Computed values

Crystal & Symmetry & Case & Theory & Result \\
\hline
Cs$_{2}$AgBiIBr$_{5}$ & I4mm & - & GGA-PBEsol & harmonic mean of the directional hole effective masses 0.325 mₑ; ω$_{max}$(Γ) of the simulation cell 167.7 cm⁻¹ \\
Zr$_{4}$Al$_{2}$CN & P$\bar{3}$m1 & Zr$_{Al}^{0}$, supercell of 32 atoms & GGA-PBEsol & mean radial shift ⟨Δr⟩ of the defect's first neighbours (negative if inward) 0.017 Å; maximum atomic displacement in the host lattice 0.088 Å \\
Zn2AsBr & #160 & (11-20) face, slab thickness = 10.1 Å & WC & electron affinity χ 4.19 eV \\
Sb2Se2Te & - & neutral Se vacancy in a sheet, 35-atom cell & GGA-PBEsol & thickness excluding van der Waals radii 7.075 Å; mean radial shift ⟨Δr⟩ of the defect's first neighbours (negative if inward) -0.087 Å; maximum atomic displacement in the host lattice 0.096 Å \\